{"formula": "the reaction SiH3Cl* → SiH3* + Cl* on Si-terminated C49-TiSi2(021) (axes a < c < b)", "xc": "rev-vdW-DF2", "remark": "further bonds break past the saddle", "breaking Si-Cl bond distance at the TS [Å]": 2.23, "abs(ν_imag) at the TS, rigid slab [1/cm]": 30, "net Bader charge of the adsorbate at the transition state [e]": -0.60, "ZPE correction to E_a,fwd [eV]": -0.07}
{"formula": "Si2H6* dissociation to SiH3SiH2* + H* on N(CH3)2/Mo(110) with 4.5 N(CH3)2 species/nm²", "case": "lateral cell area: 1.12 nm²", "xc": "RPBE//rev-vdW-DF2", "remark": "it may split as it lands; the saddle is mainly another motion than the bond's breaking; the reactant is unbound in this method, so this means little", "transition-state energy relative to the adsorbed reactant [eV]": 1.64}
{"formula": "amorphous InGaZnO4 with a low mass density of 5.24 g cm⁻³", "case": "In atom (bonded to 5 O; 3.96 Å from the defect) at interstitial H (charge +1; as a hydroxyl; nearest metals Zn at 2.4 Å, Zn at 2.4 Å, In at 2.7 Å, In at 2.7 Å and In at 2.7 Å)", "xc": "DFT-r2SCAN", "remark": "such values missed their lab check, which had only other elements; a learned potential made the glass", "¹¹⁵In C_Q [MHz]": 271, "EFG tensor asymmetry": 0.61}
{"formula": "gas-phase ion-pair formation e⁻ + RhCp(SMe2) → Rh(SMe2)⁺ + Cp⁻ + e⁻", "xc": "ωB97M-V//ωB97X-D3(BJ)", "remark": "not checked against measurements; a ground state's spin is unsure", "0 K thermochemical threshold energy [eV]": 7.46}
{"formula": "RuCpEt(CO)2 adsorbed on hydroxylated monoclinic ZrO2(-111), with 4.5 bridging OH per nm²", "case": "adsorbed without dissociation, 0.75/nm²", "xc": "rev-vdW-DF2//r²SCAN+rVV10", "remark": "not checked against measurements", "ΔE_ads (negative means binding) [eV]": -0.75}
{"formula": "a-SiO2 slab with 4.1 surface OH per nm²", "case": "reaction [C2H5O]* + MoO2Cl2 → Cl* + [C2H5O]MoO2Cl at a full inhibitor layer of ethanol (bound by EtOH + OH* → C2H5O* + H2O; 3.4 per nm²), slab cell with a surface area of 1.45 nm²", "xc": "rev-vdW-DF2//r²SCAN+rVV10", "remark": "not checked against measurements; one patch of a glass that a learned potential made; the slab has a lower form", "final-state energy with products adsorbed, relative to reactants at infinite separation [eV]": 0.21, "reaction energy between isolated reactants and isolated products [eV]": 0.42}
{"formula": "the gas-phase dissociative electron attachment e⁻ + Hguan → guan + H⁻", "case": "parent molecule: N,N'-diisopropyl-N'',N''-dimethylguanidine, guan: the neutral radical of the N,N'-diisopropyl-2-dimethylamidoguanidinato ligand", "xc": "PBE0-D3(BJ)//ωB97X-D3(BJ)", "remark": "not checked against measurements", "0 K thermochemical threshold energy [eV]": 3.40}
{"formula": "gas-phase reaction AlH3(N(CH3)3) → AlH3 + N(CH3)3", "xc": "rev-vdW-DF2//PBE0-D3(BJ)", "remark": "the same calculation in ωB97M-V missed its lab check", "heat of reaction, ΔH, at 298 K [kJ/mol]": 124.7}
{"formula": "anatase TiO2 with 2 Y for Ti and 2 Cl for O in 8 formula units", "case": "lowest arrangement found, stress-free, space group P-1, the ideal anatase cell's axes a ≤ b, single domain at 0 K and fixed strain", "xc": "DFT-PBEsol", "remark": "the same calculation in r2SCAN+rVV10 missed its lab check; functionals give different forms of the anatase cell", "smallest principal static dielectric constant ε_s,min": 15.6, "median eigenvalue of the static permittivity tensor ε_s": 28.3, "largest principal component of the total (electronic + ionic) static dielectric tensor": 62.2}
{"formula": "Σ5 (310)[001] symmetric tilt grain boundary in rock-salt MgO", "xc": "DFT-PBEsol", "remark": "not checked against measurements", "work of separation per unit area [J m⁻²]": 1.39}
{"formula": "[Si(C3H2O4)(OH)4]²⁻ anion in water", "case": "trigonal bipyramidal, singlet, ligand bound by 1 carboxyl O; ligand, in any protonation state: malonate", "xc": "ωB97M-V/SMD//B3LYP-D4 with no outer waters", "Si partial atomic charge (IAO) [e]": 1.87, "intrinsic atomic orbital charge on the malonate ligand [e]": -1.61, "mean q_IAO per OH ligand [e]": -0.56, "net atomic charge of the most positive H from IAO population analysis [e]": 0.402}
{"formula": "amorphous indium gallium zinc oxide with an atomic ratio of In:Ga:Zn = 1:3:2", "case": "O atom (bonded to 1 In, 1 Ga and 1 Zn; 3.21 Å from the defect) (the higher in coupling of 2 such) at an O vacancy (charge +2; the missing O was bonded to 2 Ga and 1 Zn; nearest metals Ga at 2.3 Å, Zn at 2.7 Å, Ga at 3.2 Å, Ga at 3.4 Å and Zn at 3.5 Å)", "xc": "DFT-r2SCAN", "remark": "such values missed their lab check; a learned potential made the glass", "¹⁷O quadrupolar coupling constant C_Q [MHz]": 6.38, "EFG tensor asymmetry": 0.33}
{"formula": "gas-phase addition MoO2(acac)2 + HCl → MoO(acac)2(OH)Cl", "case": "acac: acetylacetonate", "xc": "PW6B95-D3(BJ)//ωB97X-D3(BJ)", "remark": "not checked against measurements; part of the path wasn't followed, so the barrier may be higher", "H(TS) − H(separated reactants) at 298 K on the singlet (S = 0) surface [kJ/mol]": 65.7}
{"formula": "gas-phase dissociation GeCl2(NEtMe) → GeCl2 + NEtMe", "xc": "r²SCAN-D4//ωB97X-D3(BJ)", "remark": "not checked against measurements", "D_0 [eV]": 1.23}
{"formula": "dissociative electron ionisation of an isolated CFCl molecule giving neutral CCl, F⁺ and 2 outgoing electrons", "xc": "CCSD(T)//ωB97X-D3(BJ)", "0 K thermochemical threshold energy [eV]": 22.23}
{"formula": "diamond-cubic Ge", "sg": "Fd-3m", "case": "interstitial Ag", "xc": "DFT-r2SCAN", "minimum Ag–Ge interatomic distance in charge state +1 [Å]": 2.58}
{"formula": "NH2/NH-terminated amorphous Si3N4 (4.3 NH2/nm², 4.3 NH/nm²)", "case": "reaction N-H* + MoO2Cl2 → N-MoO2Cl* + HCl at a full inhibitor layer of benzenethiol (bound by PhSH + NH2* → C6H5S* + NH3; 3.4 per nm²), in-plane cell area 1.16 nm², pressure of the gas 10 Pa", "xc": "transition-state theory on ωB97M-V//r²SCAN+rVV10", "remark": "not checked against measurements; its edge-sharing tetrahedra may be unusually reactive; one patch of a glass that a learned potential made; the slab has a lower form; with estimated vibrations", "Arrhenius parameter E_a for the rate constant from the adsorbed state at 400 °C [eV]": 1.56, "log10(k/s⁻¹) from the adsorbed state at 400 °C": 1.5, "log10 of the reverse rate constant in s⁻¹ at 400 °C": 8.5, "Arrhenius activation energy for product desorption into the gas phase at 400 °C [eV]": 0.36, "log10 of the rate coefficient for desorption of the gaseous product in s⁻¹ at 400 °C": 12.7, "log10 of the reaction probability at 400 °C": -11.1}
{"formula": "layered hexagonal AlN alloyed with B and Y (16.7% and 16.7% of the cation sublattice, respectively), flat layers imposed", "case": "zero stress, one Al32B8Y8N48 special quasirandom structure (SQS)", "xc": "DFT-PBEsol", "remark": "not checked against measurements", "lattice parameter a [Å]": 3.384, "c-axis length [Å]": 4.443}
{"formula": "gaseous SiCpMe2", "case": "name: (cyclopentadienyl)dimethylsilicon", "xc": "ωB97M-V//ωB97X-D3(BJ)", "remark": "not checked against measurements", "VIE [eV]": 6.98, "adiabatic ionization energy (AIE) [eV]": 5.35, "electron affinity at the fixed neutral geometry [eV]": 0.61, "adiabatic electron affinity E_ea [eV]": 1.33, "E(neutral) − E(anion) at the anion's equilibrium geometry [eV]": 1.95}
{"formula": "Si(100)-(2×1):Cl with one Cl per dimer atom", "case": "reaction SiH3Me → SiH2Me* + H* (opening one of the surface's Si-Si bonds; SiH3Me = methylsilane), slab cell with a surface area of 1.18 nm²", "xc": "rev-vdW-DF2//r²SCAN+rVV10", "remark": "not checked against measurements", "final-state energy with products adsorbed, relative to reactants at infinite separation [eV]": 0.74}
{"formula": "pair of neutral K and Pt atoms in vacuum", "case": "zero of energy at infinitely separated atoms, lowest electronic state obtained", "xc": "scalar-relativistic CCSD(T)", "remark": "not checked against measurements", "interatomic potential energy U(r) at r = 0.9 Å [eV]": 234.6}
{"formula": "gas-phase dissociative ionization e⁻ + HCOOMe → CH3OCO⁺ + H + 2 e⁻", "case": "parent molecule: methyl formate", "xc": "B2GP-PLYP-D3(BJ)//ωB97X-D3(BJ)", "remark": "this method's mean absolute error is over its lab check's limit", "0 K thermochemical threshold energy [eV]": 11.43}
{"formula": "polar orthorhombic (Pca21) Hf0.5Zr0.5O2 with Ce on 12.5% of the cation sites", "case": "(111)-oriented film, ε = -2% (biaxial), one Hf14Zr14Ce4O64 special quasirandom structure, monodomain, x1 along the long cell axis, x3 along P referenced to fluorite", "xc": "r²SCAN+rVV10", "remark": "not checked against measurements", "elastic constant C11 [GPa]": 401, "elastic constant C22 [GPa]": 403, "elastic constant C33 [GPa]": 389, "elastic constant C23 [GPa]": 146, "elastic constant C13 [GPa]": 142, "elastic constant C12 [GPa]": 171}
{"formula": "hafnon (hafnium silicate)", "case": "hydrogen at an interstitial site complexed with hydrogen at an interstitial site, global-minimum configuration found for each charge state", "xc": "DD-r²SCAN", "remark": "the pair may not be bound; not checked against measurements", "minimum eigenvalue of the elastic dipole tensor P(q = +2), electron chemical potential at the VBM (positive for a defect that expands the host) [eV]": -0.1, "intermediate principal double-force moment of the defect (elastic dipole, positive = expansive), charge +2, Fermi level at the top of the valence band [eV]": 6.6, "elastic dipole tensor, max. principal value (q = +2, E_F at VBM, > 0 for expansion) [eV]": 12.9}
{"formula": "gaseous WF4(OH)", "case": "name: tetrafluoro(hydroxo)tungsten", "xc": "PBE0-D3(BJ)//ωB97X-D3(BJ)", "remark": "not checked against measurements", "VIE [eV]": 9.23, "adiabatic ionization energy (AIE) [eV]": 8.45, "electron affinity at the fixed neutral geometry [eV]": 1.27}
{"formula": "Sn on In's site with added H near the interface of amorphous HfO2 on amorphous In2O3", "case": "3.0 Å into the amorphous In2O3 from interface 1", "xc": "HISS", "remark": "one site in one model; a metastable level in HSE06; the glass itself may hold the carrier; the same calculation in HSE06 missed its lab check", "ε(+3/+2) − E_VBM, a-In2O3 [eV]": 0.59}
{"formula": "H2O2 adsorbate on 4H-SiC(0001) with a complete Si–H termination layer", "case": "coverage 1.02 per nm², reacted: split into OH (with H from the surface, on Si) and OH2 (unbound), 1 O-O and 1 O-H bonds opened and 1 O-H bond formed", "xc": "r²SCAN+rVV10", "remark": "not checked against measurements; other products may be lower", "reactive adsorption energy relative to the gas-phase molecule (negative = exothermic) [eV]": -4.99}
{"formula": "P2 on Al-terminated θ-CuAl2(001)", "xc": "rev-vdW-DF2", "remark": "this method missed its lab check; the surface itself rearranges; some starts fell apart, so it may be short-lived", "formation energy w.r.t. PH3(g) + H2(g) [eV]": -1.70}
{"formula": "pair of neutral S and K atoms in vacuum", "case": "head-on impact, CM-frame energies, lowest electronic state obtained", "xc": "scalar-relativistic CCSD(T)", "remark": "not checked against measurements", "turning-point distance for a collision energy of 1000 eV [Å]": 0.4451, "turning-point distance for a collision energy of 3000 eV [Å]": 0.2852}
{"formula": "bare (0001) face of ruthenium", "case": "reaction MoO2Cl2 → MoOCl2* + O* at a full inhibitor layer of 3-hexyne (bound by hexyne → C6H9* + ½ H2; 3.2 per nm²), slab cell with a surface area of 1.57 nm²", "xc": "r²SCAN+rVV10", "remark": "not checked against measurements; from a constrained structure, not a true saddle; the inhibitors move aside, over an unknown barrier; the top may be a constrained point on the way into the layer", "transition-state energy relative to the separated reactants [eV]": 0.12, "increase in TS energy caused by the inhibitor, relative to the uninhibited surface, each at its best site [eV]": 3.18}
{"formula": "gas-phase reaction SnMe(NMe2)3 + HF → SnMeF(NMe2)2 + HNMe2", "xc": "CCSD(T)//PBE0-D3(BJ)", "remark": "not checked against measurements", "ΔrH(298 K) [kJ/mol]": -61.5}
{"formula": "gas-phase dissociation CF3CF=CH2⁻ → CH2CFCF2 + F⁻", "case": "parent molecule: 2,3,3,3-tetrafluoropropene", "xc": "ωB97M-V//ωB97X-D3(BJ)", "remark": "not checked against measurements; the ion is at best metastable", "fragmentation energy at 0 K [eV]": 1.27}